crystal & symmetry & system & expt. & functional & remark & result \\
\hline
N$_{2}$OSi$_{2}$ & #36 & C$_{\mathrm{N}}$ defect, 1 in 16 & - & DFT-PBE & - & unit-cell edge length a 8.973 angstrom; b-axis length 5.571 angstrom; c-axis length 4.925 angstrom; mean distance between the dopant and its 3 nearest neighbours 1.817 angstrom; relative variation of the volume per atom 1.088 % \\
ordered In$_{0.2}$Ga$_{0.4}$Al$_{0.4}$As & #44 & - & - & RPBE & - & conduction-band effective mass 0.08 m₀ \\
AsGa & - & (110) slab, about 10 Å thick, with Sb for the outermost As & - & HSE06@PBE & - & calculated E$_{gap}$ 0.90 eV \\
BaCO$_{3}$ & #160 & (11$\bar{2}$0)-oriented surface, 5.4 Å film & - & HSE06@PBE & - & calculated minimum direct band gap 5.669 eV \\
Mo$_{2}$Te$_{8}$TiW & #8 & neutral Vac$_{\mathrm{Mo}}$ defect, 24-atom cell & - & rVV10 & - & average outward relaxation of the first-neighbor shell around the defect 0.016 angstrom; greatest distance moved by any host atom 0.477 angstrom \\
wolframite-type ScTaO4 & P2/c & - & - & DFT-PBE & - & calculated minimum direct band gap 4.066 eV \\
ordered W$_{0.5}$Mo$_{0.5}$Te$_{2}$ & #12 & 2D form, 2 layers & - & DFT (LDA) & - & valence band maximum below the vacuum level 5.02 eV \\
SiGe5N8 & Pm & - & - & DFT (LDA) & doubtful: it includes the strain energy of another functional's geometry & formation energy referenced to the P63/m phases of Si$_{3}$N$_{4}$ and Ge$_{3}$N$_{4}$ 6.278 meV per atom \\
B2 RhSc & - & - & a = 3.206 Å (CsCl type) & DFT-r2SCAN & - & unit-cell edge length a 3.209 angstrom; crystal density 7.432 g/cc; mean NN distance 2.779 angstrom; minimum distance between any two atoms 2.779 angstrom \\
ordered Cd$_{0.75}$Zn$_{0.25}$Te & #215 & - & - & DFT-PBE & - & crystal density 5.499 g/cc; mean NN distance 2.760 angstrom; unit-cell edge length a 6.508 angstrom; avg. distance from Te to its 4 NNs 2.820 angstrom \\
BaGa$_{3}$NaP$_{4}$ & #215 & - & - & PET-MAD-S 1.6 (machine-learned potential) & - & ΔE$_{f}$ -0.21 eV/atom \\
delta-Al$_{3}$Ni$_{2}$ & - & (10$\bar{1}$0)-oriented surface, 10.5 Å film & - & DFT-PBE & - & electronic DOS in a window of about ±0.2 eV centered on the Fermi energy 0.431 states/eV per atom \\